DFT results

With r2SCAN+rVV10, we obtain for monoclinic Bi$_2$AsSe (P2/c) an E$_f$ of -0.10 eV atom⁻¹.
With r2SCAN, we obtain for orthorhombic Y$_4$Ge$_3$Si (Pmm2) an E$_f$ of -0.95 eV atom⁻¹.
With r2SCAN, we obtain for ZrFeZn (Imma) an E$_f$ of -0.18 eV atom⁻¹.
Calculations on hexagonal SrCuSb (P-6m2) with r2SCAN+rVV10 yield an E$_f$ of -0.79 eV atom⁻¹.
Calculations on orthorhombic BaSrCuSi$_3$ (Fmmm) with r2SCAN yield an E$_f$ of -0.51 eV atom⁻¹.
With r2SCAN+rVV10, we obtain for monoclinic Tl$_2$ZnCl$_2$F$_2$ (C2/m) an E$_f$ of -1.78 eV atom⁻¹.
With r2SCAN, we obtain for orthorhombic NiCuAuZn (Pmmm) an E$_f$ of -0.14 eV atom⁻¹.
With r2SCAN+rVV10, we obtain for monoclinic LiCl$_2$F$_8$ (C2/c) an E$_f$ of -1.09 eV atom⁻¹.